DFT results

SnGe2C (R3m)
functional: MACE-MPA-0 (machine-learned potential)
formation energy: 0.43 eV/atom